Simulation summary

When the (110) surface of PdCd in P4/mmm (10.6 Å film) is calculated with r2SCAN meta-GGA, the density of states within about 0.2 eV of the Fermi level is 0.328 states/eV per atom.